{"formula": "Pt7Cu5", "sg": "C2/m", "case": "(010) surface plane, 8.1 Å film", "xc": "hybrid DFT (HSE06)", "remark": "doubtful: it includes the strain energy of another functional's geometry", "surface formation energy [J/m²]": 2.02}
{"formula": "Co3Ga2Ge2", "sg": "Immm", "case": "(100) surface plane, 3.9 Å film", "xc": "MACE-MPA-0 (machine-learned potential)", "surface formation energy [J/m²]": 1.12}
{"formula": "YbCr2Si2", "sg": "I4/mmm", "case": "(100) surface plane, 7.4 Å film", "xc": "mBEEF", "remark": "doubtful: it includes the strain energy of another functional's geometry", "surface formation energy [J/m²]": 1.20}
{"formula": "ThCr2Si2-type SrCo2Si2", "case": "(100) surface plane, 7.8 Å film", "xc": "hybrid DFT (HSE06)", "remark": "doubtful: it includes the strain energy of another functional's geometry", "surface formation energy [J/m²]": 1.60}